formula & symmetry & case & functional & remark & result \\
\hline
amorphous In-Ga oxide (In:Ga = 1:2) & - & O atom (bonded to 2 In and 2 Ga; 3.47 Å from the defect) at interstitial H (charge +1; as a hydroxyl; nearest metals Ga at 2.5 Å, Ga at 2.6 Å, Ga at 2.8 Å, Ga at 2.9 Å and In at 3.1 Å) & DFT (r2SCAN) & such values missed their lab check; a learned potential made the glass; includes a lasting rearrangement of the glass & nuclear quadrupole coupling constant C_Q of ¹⁷O 2.96 MHz; quadrupole asymmetry parameter η 0.47 \\
a 3-atom Nb cluster on Mo(110) & - & lowest form found, unreacted with the surface & RPBE & the same calculation in r2SCAN+rVV10 missed its lab check & cluster binding energy per atom vs. separated adatoms on the surface (positive = bound) 0.39 eV; adatom detachment energy (one atom, final state an isolated adatom) 0.64 eV; energy per atom relative to the bulk metal 0.30 eV; cohesive energy per atom of the adsorbed cluster, including its bonding to the surface, vs. free atoms (positive = bound) 6.08 eV \\
Ni at the Σ5 (310)[001] symmetric tilt grain boundary in fcc Al & - & interstitial solute, areal density 0.99 nm⁻² & PBEsol + Landauer transport & the same calculation in r2SCAN missed its lab check on pure metals' clean boundaries; may not be converged & solute-induced increase in specific grain boundary resistance 0.023 fΩ m²; RA 0.341 fΩ m²; average electron reflection coefficient 34.1 %; conductance per area from the Landauer formula 0.9993 ×10¹⁵ S/m² \\
gaseous SiMe(SiH3) & - & name: methyl(silyl)silicon & G0W0@ωB97X-D3(BJ)//ωB97X-D3(BJ) & not checked against measurements & electron binding energy of occupied level 7, numbered downward from the highest with degenerate levels taken together 22.8 eV \\
Si on Ti's site in a stack of amorphous Al2O3 between TiN(001) electrodes with 5.2 more O per nm² & - & 1.0 Å from the electrode's outer plane at interface 1, at a site bonded to 5 N + 1 O, 8.6×10¹³ per cm² & hybrid DFT (HSE06) & one site in one model; the defect moves or rebonds away from this site; a hybrid's energy for a metal is a doubtful reference; not checked against measurements & formation energy ΔE$_{form}$ at μ$_{e}$ = electrode Fermi energy (reference phases: Si and HCP Ti) 3.03 eV \\
migration of atomic sulfur out toward the stepped (211) face of rhodium & - & 1.4 S/nm², subsurface (≤ 2.15 Å deep) → surface, most stable site of each & RPBE + harmonic transition-state theory on rescaled rev-vdW-DF2 geometries and vibrations & not checked against measurements; a host atom moved far off its site; rough, as the saddle is mainly a motion of other atoms; the saddle leads to a state with a displaced host atom & common logarithm of the first-order rate constant (s⁻¹) at 200 °C 10.9; common logarithm of the first-order rate constant (s⁻¹) at 300 °C 11.2; common logarithm of the first-order rate constant (s⁻¹) at 400 °C 11.5 \\
AuAl2 & Fm-3m & Mo migration by the vacancy mechanism, on Al's site, paired with a vacancy of Al, rich limits set by the pure elements or spontaneous vacancies, ignoring other compounds & RPBE on r2SCAN geometries & the same calculation in r2SCAN missed its lab check; may not be converged with the cell's size; a moment differs between the k-meshes; diffusion in real samples may be far faster & activation energy for diffusion including vacancy formation in the gold-rich limit 1.80 eV; activation energy for diffusion including vacancy formation in the aluminum-rich limit 2.43 eV \\
β-Ga$_{2}$O$_{3}$ & - & C–Fe complex (C$_\text{O}$–Fe$_\text{Ga}$), charge +3, spin 2, on the Ga site with 6 O at a mean 2.00 Å and the O site with 3 Ga at a mean 1.87 Å, about Cs symmetry, nucleus: O with 1 C at 1.29 Å and 1 Ga at 1.96 Å, 2.71 Å from the atom with the most spin, mean of 2 alike & hybrid DFT (HSE06) & the sign means little, as η is near 1 & ¹⁷O quadrupolar coupling constant C$_{Q}$ -7.75 MHz; η 0.94 \\
hydroxylated m-HfO$_{2}$($\bar{1}$11) with 2.3 terminal and 2.3 bridging OH groups per nm² & - & band of the bend of OH bonded to two Hf (the lower in wavenumber of 2 such; one mode per cell) at the reacting site before the step OH* + MeSO3H → O3SMe* + H2O, simulation cell of 1.3 nm² & rev-vdW-DF2 & such values missed their lab check in r2SCAN+rVV10 & harmonic vibrational frequency 947 1/cm \\
gaseous pyrrolidine & - & - & G0W0@ωB97X-D3(BJ)//ωB97X-D3(BJ) & - & electron binding energy of occupied level 7, numbered downward from the highest with degenerate levels taken together 16.0 eV; electron binding energy of occupied level 8, numbered downward from the highest with degenerate levels taken together 17.1 eV; electron binding energy of occupied level 9, numbered downward from the highest with degenerate levels taken together 19.2 eV; electron binding energy of occupied level 10, numbered downward from the highest with degenerate levels taken together 20.0 eV \\
RuAl & No. 221 & H-O interstitial pair, CsCl structure type, 108-site supercell model, r = 2.30 Å, 1 common host neighbor, H next to 2 Ru and 2 Al, O next to 2 Al and 2 Ru & RPBE on rescaled r2SCAN geometries & not checked against measurements & E$_{b}$ (positive if bound) 0.027 eV \\
adsorbed Al(C$_{2}$H$_{5}$)$_{3}$ on Al$_{3}$Sc(111) (mixed Al/Sc termination, I precoverage 5.2 nm⁻²) & - & A = 1.16 nm² & optB88-vdW//rev-vdW-DF2 & the same calculation in rev-vdW-DF2 missed its lab check on clean surfaces & E$_{ad}$ (negative = bound) -0.93 eV \\